Calculated properties

[DFT-PBEsol] CN/CF₃-functionalized Si(111) surface (coverages of ⅔ and ⅓, respectively) at a strain of −3%: energy of grafting = 0.406 eV per site
[DFT (r2SCAN)] Ga15AlO16(OH)16 (space group P2): ρ = 5.38 g/cm^3, energy above the convex hull of competing phases = 28 meV atom⁻¹, cohesion energy = 4.47 eV atom⁻¹
[DFT (r2SCAN)] HfPt₂ (space group #139), (110)-oriented surface: E_surf = 1.53 J/m²
[DFT (r2SCAN)] rocksalt hafnium carbide: ρ = 12.66 g/cm^3, cohesion energy = 8.07 eV atom⁻¹, N(E_F) = 0.12 per eV per atom; vs experiment: density 12.67 g/cm³ (rock salt, theoretical density), cohesive energy 1510 kJ/mol (B1)
[r2SCAN+rVV10] InAlS3 (space group Pnma): atomic volume = 22.8 Å³/atom
[QSGW] NaTe2O4Cl (space group P4/mmm): minimum direct band gap (QSGW) = 3.67 eV
[r2SCAN+rVV10] Mo₂Zn₃B₂ (space group #65): net magnetic moment μ = 0.00 Bohr magnetons per atom
[HSE (33% exact exchange) defect and phase energies in mass action] GaP doped to 10^17.35 cm⁻³ with magnesium, grown at 900 °C in 10^−1 bar of hydrogen with the anion chemical potential a fraction 0.4 of the way from the anion-poor to the anion-rich limit, and subsequently annealed at 550 °C: chemical-potential supersaturation = -0.278 eV
[DFT (r2SCAN)] LaMgNi₄ (space group #216) (remark: the magnetic order is undecided): net magnetic moment μ = 0.12 Bohr magnetons per atom
[PBEsol] defective HfO₂ (monoclinic, atoms added: 1 Mg + 1 O, charge state: +2, structure ID 459513): net change in energy since the start = 0.48 eV
[DFT (r2SCAN)] LaIrZnSnGe (space group P4/nmm): calculated electronic band gap = 0.00 eV
[B3LYP-D3(BJ) saddle energies with OrbMol vibrations in transition-state theory] SnEt3(NMe2), 300 °C: log10 of the oxide selectivity = 7.21
[DFT (r2SCAN)] TiPt₂H (space group #119): ρ = 14.50 g/cm^3, cohesion energy = 5.13 eV atom⁻¹, N(E_F) = 0.521 per eV per atom
[ΔSCF r2SCAN] neutral OV in zinc-blende SiC at a lattice strain of (0, 0, −1)%: zero-phonon line energy = 1.153 eV
[r2SCAN+rVV10] Pb₃Mg₄TiO₁₂ (space group #146): net magnetic moment μ = 0.00 Bohr magnetons per atom
[r2SCAN+rVV10] BeInF₃ (space group #62), (001)-oriented surface: E_surf = 0.25 J/m²